{"compound": "monoclinic Ni₃GeSi₂", "space_group": "#11", "method": "DFT (PBEsol)", "formation energy from the elements [eV per atom]": -0.44}
{"compound": "trigonal Ga₄SeS₃", "space_group": "#156", "method": "PET-OMAD-S+D3(BJ) (machine-learned potential)", "formation energy from the elements [eV per atom]": -0.67}
{"compound": "Ag2I3", "space_group": "R-3c", "method": "PET-OMAD-S (machine-learned potential)", "formation energy from the elements [eV per atom]": -0.26}
{"compound": "hexagonal W₂SeTe₃", "space_group": "#187", "system": "P3m1 ordering, 15% unlike pairs", "method": "PET-OMat-S+D3(BJ) (machine-learned potential)", "formation energy from the elements [eV per atom]": -0.18}
{"compound": "trigonal InGaSb₂", "space_group": "#156", "method": "SevenNet-l3i5+D3(BJ) (machine-learned potential)", "formation energy from the elements [eV per atom]": -0.05}
{"compound": "rhombohedral In₂GaAlO₆", "space_group": "#146", "method": "DFT (PBEsol)", "remark": "doubtful: it includes the strain energy of another functional's geometry", "formation energy from the elements [eV per atom]": -2.07}
{"compound": "4H-SiC", "space_group": "P63mc", "system": "started as P63mc", "expt.": "formation enthalpy -66.6 kJ/mol (4H)", "method": "rev-vdW-DF2", "formation energy from the elements [eV per atom]": -0.26}
{"compound": "monoclinic NiLiSe₂S₂", "space_group": "#10", "method": "DFT (PBEsol)", "formation energy from the elements [eV per atom]": -0.45}
{"compound": "monoclinic YSc₃InN₅", "space_group": "#8", "method": "PET-OMAD-S+D3(BJ) (machine-learned potential)", "formation energy from the elements [eV per atom]": -1.69}
{"compound": "hexagonal Co₂Pt₂SiGe", "space_group": "#187", "method": "r2SCAN meta-GGA", "remark": "doubtful", "formation energy from the elements [eV per atom]": -0.26}
{"compound": "orthorhombic Ta₃Nb₃Sn₂", "space_group": "#25", "method": "MACE-MPA-0 (machine-learned potential)", "formation energy from the elements [eV per atom]": -0.13}
{"compound": "hexagonal Ru₃Ir", "space_group": "#187", "method": "r2SCAN meta-GGA", "formation energy from the elements [eV per atom]": -0.03}
{"compound": "Ru2TiAl3", "space_group": "Pmmm", "method": "PET-OMat-S (machine-learned potential)", "formation energy from the elements [eV per atom]": -0.50}
{"compound": "hexagonal Ge₃Si₃P₈", "space_group": "#174", "method": "DFT (PBEsol)", "formation energy from the elements [eV per atom]": 0.17}
{"compound": "monoclinic CrSeO₄", "space_group": "#15", "method": "DFT (PBEsol)", "formation energy from the elements [eV per atom]": -0.91}
{"compound": "Pd2Si", "space_group": "P63/mmc", "expt.": "Pd2Si (P-62m): formation enthalpy -240.2 kJ/mol", "method": "DFT-LDA", "formation energy from the elements [eV per atom]": -0.58}
{"compound": "tetragonal Mg₂Co₃Pd₃C₂", "space_group": "#115", "method": "r2SCAN meta-GGA", "remark": "doubtful: a missing or small moment may come from starting with too little spin, or none", "formation energy from the elements [eV per atom]": 0.03}
{"compound": "Ba3ZrTi2O9", "space_group": "P-3m1", "method": "DFT (PBE)", "remark": "doubtful: it includes the strain energy of another functional's geometry", "formation energy from the elements [eV per atom]": -3.13}
{"compound": "rhombohedral GaIn₃O₆", "space_group": "#146", "method": "DFT (PBEsol)", "formation energy from the elements [eV per atom]": -1.72}
{"compound": "Ag12Sn3Sb", "space_group": "Pmm2", "method": "DFT-LDA", "remark": "doubtful: it includes the strain energy of another functional's geometry", "formation energy from the elements [eV per atom]": -0.02}
{"compound": "orthorhombic SnGeSeTe", "space_group": "#25", "method": "revPBE", "remark": "doubtful: it includes the strain energy of another functional's geometry", "formation energy from the elements [eV per atom]": -0.17}
{"compound": "Ag2NiSn", "space_group": "Pm", "method": "DFT (PBE)", "formation energy from the elements [eV per atom]": 0.03}
{"compound": "hexagonal Nb₂FeCo₃", "space_group": "#194", "method": "r2SCAN meta-GGA", "formation energy from the elements [eV per atom]": -0.08}
{"compound": "Pb3Se2Te", "space_group": "Immm", "method": "WC", "formation energy from the elements [eV per atom]": -0.54}